Calculated properties

DFT (PBEsol) predicts that Tl4MoS4 in P-43m (remark: doubtful) has a magnetic moment per atom of 0.0 μB/atom. WC predicts that Pd3Ni5 in P4/mmm has a magnetic moment per atom of 0.5 μB/atom. DFT (PBEsol) predicts that Co4NiPt4Cu in Cm has a magnetic moment per atom of 0.9 μB/atom. HSE12 predicts that Co2Pt4AuNi in P4mm has a magnetic moment per atom of 0.9 μB/atom. Experimentally, Ni0.8Mn0.2 (alloy) has a saturation moment per atom of 0.43 μB (96 K, at elevated temperature, not extrapolated to 0 K, magnetization). r2SCAN meta-GGA predicts that MnNi4 in I4/m has a magnetic moment per atom of 1.3 μB/atom. PBEsol+SOC predicts that Mn2W7 in P-3m1 has a magnetic moment per atom of 0.3 μB/atom. HSE06 hybrid DFT predicts that K2MnBr4 in I4/mmm (on the lattice of Rb2MnBr4) has a magnetic moment per atom of 0.7 μB/atom. HSE12s predicts that Cr2Pd3Pt5 in Pm (spins ferromagnetic) (remark: doubtful: the cell isn't fully relaxed) has a magnetic moment per atom of 0.6 μB/atom. r2SCAN meta-GGA predicts that MnCo5 in Cmmm has a magnetic moment per atom of 2.0 μB/atom. AM05 gives NbCo2 in P63/mmc a magnetic moment per atom of 0.2 μB/atom. DFT (PBEsol) gives Mn2Ni4PtPd in Pmmm a magnetic moment per atom of 1.2 μB/atom. DFT (PBEsol) predicts that Ti3Se4 in C2/m (at 6 GPa) has a magnetic moment per atom of 0.0 μB/atom.